Calculated properties

Q: What does r²SCAN give for MoNb4Ta5 (P4/mmm)?
A: The bulk resistivity times mean free path along the axis where the product is largest is 8.01 ×10⁻¹⁶ Ω m².

Q: What does r²SCAN+rVV10 give for BaI6In4 (Cm)?
A: The n(Ba 5p) per atom summed over filled states is 6.0, the barycentre of the filled part of the Ba 5p band referenced to the valence band edge E_v is -13.62 eV, the n(In 5s) per atom summed over filled states is 1.9, the barycentre of the filled part of the In 5s band referenced to the valence band edge E_v is -3.30 eV, the n(In 5p) per atom summed over filled states is 1.1 and the n(I 5p) per atom summed over filled states is 5.4.

Q: What does r²SCAN give for BaCr5Se8 (C2/m) (remark: metallic, and in good metals electrons carry most of the heat)?
A: The Pugh's ductility index (B/G) is 1.91, the speed of sound (longitudinal) is 4.32 km s⁻¹, the transverse sound velocity is 2.40 km s⁻¹, the average sound velocity is 2.67 km s⁻¹, the Debye temperature T_D is 285 K and the minimal lattice thermal conductivity (k_min) is 0.65 W/m-K.

Q: What does r²SCAN give for In5Sc2Zn (Amm2)?
A: The bulk modulus B is 68 GPa.

Task: estimate the r²SCAN result for AuNb2Ti (P4mm).
Answer: mean net atomic charge of Ti from Bader analysis 1.11 e, mean net atomic charge of Nb from Bader analysis 0.16 e and mean net atomic charge of Au from Bader analysis -1.44 e

Task: estimate the r²SCAN+rVV10 result for SbSe3Tl2 (C2/m).
Answer: interband part of Im ε(ω) at a photon energy of 0.5 eV 5.5, interband part of Im ε(ω) at a photon energy of 0.75 eV 35, interband part of Im ε(ω) at a photon energy of 1 eV 15, interband part of Im ε(ω) at a photon energy of 1.25 eV 11, interband part of Im ε(ω) at a photon energy of 1.5 eV 11 and interband part of Im ε(ω) at a photon energy of 2 eV 19

Task: estimate the r²SCAN result for AgO3Ru (R-3c).
Answer: effective mass of electrons 4.00 m_e

Task: estimate the r²SCAN result for PtSb2Zr6 (P-62m).
Answer: volume-normalised absorption cross-section of a small spherical particle in water over 400–700 nm 15 μm²/μm³ and volume-normalised absorption cross-section of a small spherical particle in water over 700–1350 nm 4.3 μm²/μm³